Computed values

| crystal | symmetry | functional | volumetric mass density [g/cm^3] | energy relative to competing phases [meV/atom] | atomization energy per atom [eV per atom] | electronic DOS g(EF) [per eV per atom] |
|---|---|---|---|---|---|---|
| Zr6Sc2Mg2C3N7 | No. 47 | r²SCAN | 5.67 | 20 | 6.68 | 0.07 |